With r2SCAN, we obtain for an In atom (neighbours O at 2.04, 2.16, 2.16 and 2.24 Å; H at 1.82 Å; nearest metal In at 3.04 Å; 1.66 Å from the defect) at an O vacancy holding one H (charge +1; as H on metal; the missing O was bonded to 2 In and 1 Zn; nearest metals In at 1.7 Å, In at 2.4 Å, Ga at 3.1 Å, Zn at 3.3 Å and In at 3.6 Å) in amorphous InGaZnO4 of low density (4.75 g/cm³) (remark: not checked against measurements; a learned potential made the glass; without the cell's charged background, about 0.2 eV higher per unit of positive charge; with the core hole its sign may differ) an In 1s XPS binding energy shift (initial-state approximation) referenced to the mean of all In sites in the defect-free film of 0.32 eV and a ΔE_B(In 1s, initial state) with respect to the same site in the defect-free cell of 0.06 eV.